Computed values

At the optB86b-vdW on r²SCAN geometries level, Ir_Ti in titanium nitride (TiN) [Fm-3m, no. 225] (rich limits set by the pure elements or spontaneous vacancies, ignoring other compounds) (remark: not checked against measurements) shows a solution energy (Ti-rich, Ir from bulk Ir) of 5.65 eV and a solution energy (N-rich, Ir from bulk Ir) of 3.13 eV.
According to PBEsol on r²SCAN geometries, Y on Al's site in AuAl2 [Fm-3m] (remark: not checked against measurements; may not be converged with the cell's size) has a solution energy (against bulk Y and bulk Al) of 0.50 eV.
According to PBEsol on r²SCAN geometries, an added Ti atom in a-Si₂N₂O (charge 0, mean over cells' lowest sites) (remark: not checked against measurements; a learned potential made the glass; the guest binds to a flaw of the glass in some cells; the glass settled further in some cells; this method may prefer other sites) has a solution energy (against bulk Ti) of 0.07 eV and a solution energy (against a free Ti atom) of -5.75 eV.
At the RPBE on rescaled r²SCAN geometries level, Fᵢ in titanium carbide (TiC) [Fm-3m, no. 225] (most stable site, F takes a site of C and pushes that atom out, F next to 6 Ti and 1 C, host C displaced off the lattice sites, F taken from HF with release of H2) (remark: not checked against measurements) shows a solution energy (without zero-point energy) of 2.12 eV and a solution energy (with zero-point energy from r2SCAN) of 2.07 eV.
According to RPBE on rescaled r²SCAN geometries, Nᵢ in Au [Fm-3m, no. 225] (most stable site, N next to 4 Au, N taken from NH3 with release of H2) (remark: the same calculation in r2SCAN missed its lab check on heats of solution) has a solution energy (without zero-point energy) of 4.88 eV and a solution energy (with zero-point energy from r2SCAN) of 4.47 eV.
At the optB86b-vdW on r²SCAN geometries level, Ta_Al in PtAl₂ intermetallic [Fm-3m, no. 225] (remark: not checked against measurements) shows a solution energy (against bulk Ta and bulk Al) of 1.52 eV.
According to optB86b-vdW on r²SCAN geometries, Pd_W in tungsten silicide (WSi₂) [I4/mmm, no. 139] (rich limits set by the pure elements or spontaneous vacancies, ignoring other compounds) (remark: not checked against measurements; may not be converged with the cell's size) has a solution energy (W-rich, Pd from bulk Pd) of 1.75 eV and a solution energy (Si-rich, Pd from bulk Pd) of 0.83 eV.
According to r²SCAN on r²SCAN+rVV10 geometries, one Xe atom in TiSi₂O₆ (amorphous) (at one cell's lowest site, centred 2.59 Å from the nearest atom of the undisturbed glass, closest contact Xe to O 2.99 Å) (remark: not checked against measurements; a learned potential made the glass; bonds of the glass change; counted from a lower form of the glass) has a solution energy (from the free gas, negative if bound) of 0.91 eV.
According to r²SCAN+rVV10 on rescaled r²SCAN geometries, Cᵢ in tungsten nitride (WN) [Pm-3m, no. 221] (most stable site, C next to 6 W, C taken from CH4 with release of H2) (remark: not checked against measurements) has a solution energy (without zero-point energy) of 1.37 eV and a solution energy (with zero-point energy from r2SCAN) of 0.83 eV.
At the DFT-r2SCAN level, one Cl atom captured by the P monovacancy in molybdenum phosphide (MoP) [P-6m2, no. 187] (Cl next to 6 Mo and 2 P, including the vacancy's formation, Cl taken from Cl2 gas, removed P referred to the pure element) (remark: not checked against measurements) shows a solution energy (without zero-point energy) of 3.04 eV and a solution energy (with zero-point energy) of 3.07 eV.
At the rev-vdW-DF2 on r²SCAN+rVV10 geometries level, one H2 molecule in LaAlO₃ (amorphous) (at one cell's lowest site, centred 2.4 Å from the nearest atom of the undisturbed glass, closest contact H to O 2.29 Å) (remark: not checked against measurements; a learned potential made the glass) shows a solution energy (from the free gas, negative if bound) of 0.15 eV.
According to optB86b-vdW on r²SCAN geometries, Be_Al in NiAl intermetallic [Pm-3m, no. 221] (rich limits set by the pure elements or spontaneous vacancies, ignoring other compounds) (remark: not checked against measurements) has a solution energy (Ni-rich, Be from bulk Be) of -0.55 eV and a solution energy (Al-rich, Be from bulk Be) of 0.51 eV.
According to HSE06 on r²SCAN geometries, low-density a-SiO₂ with one extra Ni atom (charge 0, mean over cells' lowest sites) (remark: not checked against measurements; the glass is a bond-switching model) has a solution energy (against a free Ni atom) of -0.68 eV.
At the DFT-r2SCAN level, a single interstitial Ru atom in a-SiBCN:H with 8% H (charge -1, Fermi level at mid-gap, mean over cells' lowest sites) (remark: not checked against measurements; the glass is a bond-switching model; charge or spin leaves the guest in some cells; the guest binds to a flaw of the glass in some cells; the glass settled further in some cells) shows a solution energy (against bulk Ru) of 2.13 eV and a solution energy (against a free Ru atom) of -4.14 eV.
According to DFT-r2SCAN, In_Si in nickel silicide (Ni₂Si) [Pnma, no. 62] (remark: not checked against measurements) has a solution energy (against bulk In and bulk Si) of 1.88 eV.
At the DFT-r2SCAN level, Al_N in tantalum nitride (TaN) [P-62m, no. 189] (rich limits set by the pure elements or spontaneous vacancies, ignoring other compounds) (remark: not checked against measurements; may not be converged with the cell's size) shows a solution energy (Ta-rich, Al from bulk Al) of 6.44 eV and a solution energy (N-rich, Al from bulk Al) of 9.14 eV.